Computed values

HISS run on near-interface V_Si in the Si(001)/SiO2 system, interface model 3, site with 4 bonded Si neighbours, 4.9 Å into Si from interface 1 (remark: one site in one model; a nearby site is lower; a lower state of another sort isn't counted; a broken-symmetry spin state; the same calculation in HSE06 missed its lab check) finished: transition level above valence band of Si (+1/0) = 0.23 eV, transition level above valence band of Si (0/-1) = 1.00 eV
HISS run on interstitial O near the HfO2/Si(001) interface, 0.5 Å into the amorphous HfO2 from interface 1, the upper (001) face of Si against HfO2, bonded to 1 Hf + 2 Si at charge 0, bonded to 1 Hf + 1 Si at charge -2 (remark: one site in one model; one charge is only metastable; includes a wider rearrangement of the stack; the defect moves or rebonds away from this site; not converged with the cell's size; the same calculation in HSE06 missed its lab check) finished: transition level above valence band of Si (0/-2) = 1.99 eV
HISS run on O vacancy near the interface of HfO2 on SiO2 on Si(110), 0.1 Å into the amorphous HfO2 from interface 2, the first interface of SiO2 with HfO2, at a site bonded to 2 Hf + 1 Si (remark: one site in one model; the same calculation in HSE06 missed its lab check) finished: transition level above valence band of Si (+1/0) = 1.09 eV
HSE06 run on an O vacancy near the interface of Si4O5N2 on Si(001), 4.7 Å into the amorphous Si4O5N2 from interface 1, at a site bonded to 2 Si (remark: one site in one model; one charge is only metastable; the defect moves or rebonds away from this site; its rebonding leaves an atom further out short of a bond; not converged with the cell's size; this method missed its lab check) finished: transition level above valence band of Si (+2/+1) = -0.35 eV, transition level below conduction band of Si (+2/+1) = 1.48 eV, transition level above valence band of amorphous Si4O5N2 (+2/+1) = 2.00 eV, transition level below conduction band of amorphous Si4O5N2 (+2/+1) = 4.01 eV
HSE06 run on interstitial H near the Si3N4/Si(111) interface, host a-Si3N4, depth from interface 1: 0.9 Å, bonded neighbors: 1 N at q = +1, 1 N at q = -1 (remark: one site in one model; a metastable level; the H stays a proton, with its electrons on the stack's own atoms; this method missed its lab check) finished: transition level above valence band of Si (0/-1) = 1.02 eV, transition level below conduction band of Si (0/-1) = 0.11 eV, transition level above valence band of amorphous Si3N4 (0/-1) = 2.51 eV, transition level below conduction band of amorphous Si3N4 (0/-1) = 1.94 eV